## NaIrF6 (R-3, #148)
BLYP results
formation energy: -2.07 eV/atom

## NiCu2 (Cmcm, #63)
PBEsol results
formation energy: 0.02 eV/atom

## PbTiSe3 (P-1, #2)
AM05 results
remark: doubtful: it includes the strain energy of another functional's geometry
formation energy: -0.78 eV/atom

## Pd2Cu3In (P-62m, #189)
PBEsol results
formation energy: -0.17 eV/atom

## CaAuSb (P6_3mc, #186)
optB86b-vdW results
remark: doubtful: it includes the strain energy of another functional's geometry
formation energy: -0.83 eV/atom

## Rb2MgCl4 (I4/mmm, #139)
PBEsol results
formation energy: -2.01 eV/atom

## Na2B2ZrO6 (R-3m, #166)
LDA results
remark: doubtful: it includes the strain energy of another functional's geometry
formation energy: -2.85 eV/atom

## PbSi7C8 (P-4m2, #115)
r2SCAN results
formation energy: -0.06 eV/atom

## Au2NiIn (I4/mmm, #139)
PET-OMat-S (machine-learned potential) results
formation energy: -0.06 eV/atom

## Mg2C3 (C2/m)
rev-vdW-DF2 results
formation energy: 0.11 eV/atom
expt.: Mg2C3 (hexagonal): formation enthalpy 79.5 kJ/mol (298.15 K)

## K2PtCl6-type Rb2WCl6
r2SCAN+SOC results
formation energy: -1.60 eV/atom
expt.: formation enthalpy -1429 kJ/mol (single crystal, 298 K)

## Bi2OS2 (Cmc2_1, #36)
r2SCAN results
formation energy: -0.72 eV/atom

## Al2SSe2 (Cm, #8)
LAK results
remark: doubtful: it includes the strain energy of another functional's geometry
formation energy: -1.05 eV/atom

## Na2MgHgF6 (R3, #146)
r2SCAN results
formation energy: -2.80 eV/atom

## NbPt (P4/nmm, #129)
r2SCAN results
formation energy: -0.46 eV/atom

## K2RbYI6 (R3, #146)
r2SCAN results
formation energy: -1.82 eV/atom